Formula  Symmetry  Case  Method  Surface formation energy [J m-2]
tetragonal LaCuOSe (001)  P4/nmm  outermost layer half a plane of Cu, subsurface Se  DFT-r2SCAN  0.73
orthorhombic Sr2ScGaTe5 (100)  Cmc2_1  outermost layer Sr2ScGaTe5, subsurface Sr2ScGaTe5  r2SCAN+rVV10  0.72
Ba2Sc2O5  Pbam  (100) surface, ending in O over BaSc and O  DFT-r2SCAN  0.95
Na3InCl6  P-31c  (10-11) surface, ending in Cl over Na  r2SCAN+rVV10  0.31
monoclinic Ho2Al3Si2 (001)  C2/m  outermost layer half a plane of Al, subsurface Al and Ho  DFT-r2SCAN  1.21
orthorhombic TaFeGe (001)  Pnma  outermost layer Fe, subsurface Ge  DFT-r2SCAN  2.22
tetragonal HoPd2Ge2 (101)  I4/mmm  outermost layer half a plane of Ho, subsurface Pd  DFT-r2SCAN  1.30
Y2Co3Ni  R-3m  (01-12) surface, ending in half a plane of CoNi over Y  DFT-r2SCAN  1.77
rhombohedral Zn2SiO4 (21-31)  R-3  outermost layer Zn, subsurface Zn and 3 O  DFT-r2SCAN  1.12
tetragonal LuNi2Si2 (001)  I4/mmm  outermost layer half a plane of Lu, subsurface Si  DFT-r2SCAN  2.07
InGaN2  Pmc21  (010) surface, ending in N over Ga  DFT-r2SCAN  1.69
orthorhombic HfS3 (170)  Cmcm  outermost layer S, subsurface S, Hf, S, S, S, S, Hf, S and Hf  r2SCAN+rVV10  0.32
orthorhombic ErNiB4 (010)  Pbam  outermost layer 2 B, subsurface Er  DFT-r2SCAN  2.88
HP-LaPdSn (10-10)  -  outermost layer La, subsurface Pd  DFT-r2SCAN  1.12
orthorhombic DyPdGa2 (001)  Cmcm  outermost layer Ga, subsurface DyPd  DFT-r2SCAN  1.48
tetragonal LaZn2Al2 (001)  I4/mmm  outermost layer half a plane of La, subsurface Zn  DFT-r2SCAN  1.58